Calculated properties

| Formula | Space group | Case | Theory | Remark | Trajectory maximum of E_pot − E_pot(perfect crystal) [eV] |
|---|---|---|---|---|---|
| tungsten(IV) selenide (WSe2) | - | Se primary knock-on atom (PKA), 2H polytype, bonded to 3 W, 150-atom cell at 0 K, at r2SCAN+rVV10's lattice, kicked along [-1 0.24 0.76 0.03], 38° from pointing at a bonded neighbour, on a line that passes 1.0 Å from the Se atom 3.1 Å ahead, one trajectory after a recoil of 27.1 eV | RPBE on r²SCAN geometries | not checked against measurements | 19.34 |
| hafnium(IV) oxide (HfO2) | - | Hf primary knock-on atom (PKA), monoclinic baddeleyite structure, axes a < b < c, β = 99°, bonded to 7 O, 192-atom cell at 0 K, kicked along [-1 -0.09 0.02], 47° from pointing at a bonded neighbour, on a line that passes 0.8 Å from the O atom 3.5 Å ahead, one trajectory after a recoil of 51.4 eV | r2SCAN | not checked against measurements | 33.69 |
| SiGe | F-43m | recoiling Si atom, bonded to 4 Ge, 144-atom cell at 0 K, kicked along [-1 0.15 0.55], 46° from pointing at a bonded neighbour, on a line that passes 1.1 Å from the Ge atom 4.5 Å ahead, one trajectory after a recoil of 29.7 eV | HSE06 on r²SCAN geometries | not checked against measurements | 24.23 |
| SiO2 | - | recoiling Si atom, α-quartz structure, bonded to 4 O, 180-atom cell at 0 K, kicked along [0.27 -1 0.73 -0.64], 49° from pointing at a bonded neighbour, on a line that passes 1.2 Å from the O atom 3.3 Å ahead, one trajectory after a recoil of 35.7 eV | HSE06 on r²SCAN geometries | not checked against measurements | 29.74 |
| aluminium antimonide (AlSb) | F-43m, No. 216 | Sb primary knock-on atom (PKA), bonded to 4 Al, 144-atom cell at 0 K, kicked about 3° off [111], 68° from pointing at a bonded neighbour, on a line that passes 2.3 Å from the Al atom 4.6 Å ahead, one trajectory after a recoil of 13.1 eV | HSE06 on r²SCAN geometries | not checked against measurements | 11.75 |